Simulation summary

| Formula | Symmetry | Case | Method | Sb IS vs. InSb [mm/s] | Antimony nuclear quadrupole coupling e²Qq [mm/s] | EFG Vzz (Sb) [×10²¹ V/m²] | Sb quadrupolar asymmetry parameter ηQ |
|---|---|---|---|---|---|---|---|
| Sc5Pt2Sb | I4/mcm | 121Sb Mössbauer spectrum | DFT-r2SCAN | 1.76 | -0.74 | 1.69 | 0.00 |
| BaAuSb | P63/mmc | 121Sb Mössbauer spectrum | r2SCAN+rVV10 | 1.03 | 10.99 | -25.1 | 0.00 |
| Ag2Au5Sb | Cmmm | 121Sb Mössbauer spectrum | DFT-r2SCAN | -3.03 | -3.30 | 7.52 | 0.64 |
| VCuSb | I4/mmm | 121Sb Mössbauer spectrum | DFT-r2SCAN | 0.53 | 5.15 | -11.7 | 0.00 |
| AlSbSeCl4 | I-4 | 121Sb Mössbauer spectrum | r2SCAN+rVV10 | -7.36 | 7.21 | -16.4 | 0.29 |
| Sr5Sb2O2 | Ima2 | 121Sb Mössbauer spectrum | r2SCAN+rVV10 | 1.62 | 2.17 | -4.95 | 0.29 |
| ScZrSb2 | I4_1/amd | 121Sb Mössbauer spectrum | r2SCAN+rVV10 | 1.52 | -0.35 | 0.79 | 0.52 |
| Pd5Ag2Sb | I4/mmm | 121Sb Mössbauer spectrum | DFT-r2SCAN | 1.13 | 2.01 | -4.59 | 0.00 |
| La4Sn2Sb | I-42d | 121Sb Mössbauer spectrum | DFT-r2SCAN | 1.14 | -3.61 | 8.24 | 0.00 |
| Zr5TaSb2 | I4/mcm | 121Sb Mössbauer spectrum | DFT-r2SCAN | 1.98 | -5.71 | 13.0 | 0.97 |
| FrSnSb | P63mc | 121Sb Mössbauer spectrum | r2SCAN+rVV10 | -0.39 | 6.31 | -14.4 | 0.00 |
| Ba2Ca2Sb2O | I4/mmm | 121Sb Mössbauer spectrum | r2SCAN+rVV10 | 1.56 | -1.15 | 2.62 | 0.00 |